Task: estimate the a search for surface states (r²SCAN) result for Mg2ZnO3 (space group P-3m1, trigonal).
Answer: theoretical combined extension of occupied and unoccupied surface states into the gap 0.54 eV, theoretical intrusion of filled surface bands into the bulk gap 0.08 eV and theoretical extension of empty surface states into the gap from the conduction band edge 0.47 eV

Task: estimate the r²SCAN+D4 result for ZrSb3 (space group P21/m, monoclinic).
Answer: net magnetic moment μ 0.0 μB per atom

Task: estimate the r²SCAN+rVV10 result for Ta3Ru8Al3Sn2 (space group R-3m).
Answer: compression modulus 250 GPa

Q: What does RPBE give for PdPt2Ag12Au21 (space group P-1, triclinic)?
A: The energy of adsorption of CO (GGA-RPBE) is -1.31 eV, the energy of adsorption of COOH (GGA-RPBE) is -0.57 eV and the E_ads(CO) − E_ads(COOH) (RPBE) is -0.75 eV.

Task: estimate the r²SCAN result for a (0001)-oriented surface of RbNbO2 (space group P63/mmc, hexagonal) (remark: may be polar).
Answer: γ_surf 1.9 J/m²

Q: What does r²SCAN+rVV10 give for a (0001)-oriented surface of Y7N6F2 (space group R-3m, rhombohedral)?
A: The γ_surf is 0.4 J/m².

Q: What does r²SCAN give for interstitial H in ZrCu2Si2 (space group I4/mmm)?
A: The interstitial hydrogen binding energy is -1.51 eV, the partial atomic volume of a single added H atom is 3.4 Å3 and the ΔM_tot of the cell on adding one H atom is 0.00 Bohr magnetons.

Q: What does r²SCAN give for Fe2Co4SiAs (space group P4/mmm)?
A: The max. atomic moment is 3.17 Bohr magnetons, the net magnetization is 1.63 T, the abs((N_↑ − N_↓)/(N_↑ + N_↓)) at EF is 18 % and the energy advantage of parallel spin alignment over the best alternative arrangement is 191 meV per magnetic atom.